DFT results

According to DFT (r2SCAN), a free-standing 0.63 nm thick (100) film of Mo in Im-3m (4 atomic layers, with 10.1 H atoms/nm² adsorbed in an ordered layer on the top face, 300 K, current along [001]) (remark: not checked against measurements; for the clean film: magnetic here, unlike the bulk, perhaps spuriously; for the clean film: functionals differ widely on its moments) has a ballistic conductance ratio G/G_clean (same crystallographic direction) of 0.898.

At the ωB97M-V//PBE0-D3(BJ) level, the gas-phase reaction Al(dmap)I2 → Al(dmap)I + I (dmap: 1-dimethylamino-2-propoxide) (remark: not checked against measurements) shows a ΔH_rxn at 298 K of 367.6 kJ/mol.

According to r²SCAN + a wind-force scattering model, the jump of one host Sc atom into a neighboring Sc vacancy in Al₃Sc in Pm3̄m, cubic (4.09 Å jump with fractional vector 1, 0, 0) (remark: this method missed its lab check; may depend on the cell's size; another atom leaves its site on the way; its sign is often wrong in transition metals) has a wind effective valence times resistivity, K, with the current parallel to the atomic jump (negative sign for a wind force along the electron flow) of -281 uOhm cm.

At the LAK on r²SCAN geometries level, a Ga atom (bonded to 4 O; to 5 O without the defect; 2.27 Å from the defect) at an O vacancy holding one H (charge -1; as H on metal; the missing O was bonded to 2 Ga and 2 Zn; nearest metals Zn at 1.3 Å, Zn at 1.6 Å, Ga at 2.3 Å, In at 2.8 Å and Ga at 3.2 Å) in a-InGaZnO₄ (cooling rate 3 K/ps) (remark: such values missed their lab check; a learned potential made the glass; it may ionize in a larger cell; metals trap two of the electrons, and in HSE06 such forms are almost never as stable as charge +1) shows a ⁷¹Ga quadrupole coupling C_Q (eQV_zz/h) of 19.8 MHz.

At the DFT (r2SCAN) level, defect complex V_O + 2 H near the heterointerface of an amorphous HfO₂ film on amorphous InGa₃Zn₂O₈ (6.3 Å into the amorphous InGa3Zn2O8 from interface 1) (remark: one site in one model; the passivant doesn't stay bonded at the defect; the defect moves or rebonds away from this site; this method missed its lab check) shows an O–H separation at charge state +4 of 0.982 Å, a harmonic-approximation O-H stretch wavenumber ν̃ at q = +4 of 3423 cm⁻¹, an anharmonic O-H stretch wavenumber, charge state +4 of 3176 cm⁻¹, a harmonic ν̃(O–D) for defect charge +4 of 2492 cm⁻¹ and an anharmonic O-D stretch wavenumber at charge state +4 of 2361 cm⁻¹.

At the RPBE on rescaled rev-vdW-DF2 geometries level, aluminum replacing one host atom in the outermost plane of the ruthenium (101̄1) surface (remark: the same calculation in rev-vdW-DF2 missed its lab check on pure metals) shows an Al-for-Ru substitution energy vs. solid aluminum and ruthenium of -1.61 eV and a segregation energy ΔE_seg referenced to a like site 4.4 Å beneath the surface (negative values favour this site) of -0.91 eV.

At the scalar-relativistic r²SCAN level, a neutral Kr atom interacting with a neutral Mo atom in vacuum (lowest electronic state found, positive if the Mo end is positive) shows a dipole moment at a separation of 3.5 Å of -0.70 D.

According to HSE06 (partly with r²SCAN force constants) + T-matrix and Boltzmann transport, Sn incorporated on the Al sublattice (Sn_Al) in zinc-blende AlP in F4̄3m, cubic (charge +1, no free-carrier scattering, 1e20 defects/cm³) (remark: the same calculation in r2SCAN missed its lab check on dopants that give free carriers; the defect's scattering is probably a little low) has a ⟨τ_ph-def⁻¹⟩ at 1 THz (IFC perturbation only) of 0.0057 ns⁻¹, a ⟨τ_ph-def⁻¹⟩ at 1.5 THz (IFC perturbation only) of 0.044 ns⁻¹, a ⟨τ_ph-def⁻¹⟩ at 2 THz (IFC perturbation only) of 0.18 ns⁻¹, a ⟨τ_ph-def⁻¹⟩ at 3 THz (IFC perturbation only) of 1.3 ns⁻¹, a ⟨τ_ph-def⁻¹⟩ at 4 THz (IFC perturbation only) of 8.8 ns⁻¹ and a ⟨τ_ph-def⁻¹⟩ at 6 THz (IFC perturbation only) of 4.2 ns⁻¹.

According to LAK on r²SCAN geometries, an O atom (bonded to 4 Zn; 2.92 Å from the defect) at interstitial H (charge +1; as a hydroxyl; nearest metals Zn at 2.3 Å, Zn at 2.4 Å, Zn at 2.4 Å, Zn at 2.6 Å and Zn at 2.7 Å) in amorphous In-Ga-Zn-O (In:Ga:Zn = 1:1:4) (remark: such values missed their lab check; a learned potential made the glass; includes a lasting rearrangement of the glass) has a nuclear quadrupole coupling constant C_Q of ¹⁷O of 3.03 MHz.

According to r²SCAN+rVV10, layered hexagonal phase of AlN with a scandium cation fraction of 16.7%, constrained to stay flat (clamped to the wurtzite phase's (0001) plane at -1% biaxial strain, one quasi-random Al40Sc8N48 cell) has a cell volume normalised by the number of cation sites of 19.30 Å^3, a c/a lattice parameter ratio of 1.428 and a half the trace of the in-plane stress tensor (tensile positive) of -38.0 GPa.

At the unimolecular rate theory on r²SCAN-D4//PBE0-D3(BJ) level, gaseous SiI3OCH3 (10 Pa in 100 Pa of N2) (remark: the same calculation in ωB97M-V missed its lab check on main-group rates) shows a log10(k_max / s⁻¹) for total one-step unimolecular decomposition at 100 °C, with k_max an upper bound of -21.3, a log10(k_max / s⁻¹) for total one-step unimolecular decomposition at 200 °C, with k_max an upper bound of -13.2, a log10(k_max / s⁻¹) for total one-step unimolecular decomposition at 300 °C, with k_max an upper bound of -7.9, a log10(k_max / s⁻¹) for total one-step unimolecular decomposition at 400 °C, with k_max an upper bound of -4.2 and a temperature giving an upper bound of 0.01 s⁻¹ on the total first-order rate constant for one-step unimolecular decomposition of 480 °C.

According to DFT (LDA), Sc-doped wurtzite GaN with Sc on 41.7% of cation sites, confined to alternate (0001) planes (stress-free, Ga28Sc20N48 cell, uniform polarization reversal through the layered hexagonal structure) (remark: the same calculation in r2SCAN+rVV10 missed its lab check; real films switch at far lower fields) has an intrinsic E_c from the steepest slope of the path (forward) of 16.5 MV/cm and an intrinsic E_c from the steepest slope of the path (backward) of 16.5 MV/cm.